Computed values

a-InGaZnO₄ obtained at a quenching rate of 3 K ps⁻¹, Ga atom (bonded to 4 O; 3.66 Å from the defect) at an O vacancy holding one H (charge -1; as H on metal; the missing O was bonded to 2 Ga and 1 Zn; nearest metals Ga at 1.6 Å, Zn at 1.7 Å, Ga at 2.1 Å, Ga at 3.1 Å and Zn at 3.5 Å) by HSE06 on r2SCAN geometries (remark: such values missed their lab check; a learned potential made the glass; it may ionize in a larger cell; metals trap two of the electrons, and in HSE06 such forms are almost never as stable as charge +1) => ⁷¹Ga quadrupolar coupling constant C_Q -20.5 MHz